Calculated properties

vdW-DF3-opt1 gives monoclinic Pb₃In₄GeTe₄ in Pm, No. 6 (remark: doubtful: it includes the strain energy of another functional's geometry) an energy of mixing from InGeTe and InPbTe in the R-3m structure of 3.569 meV/atom.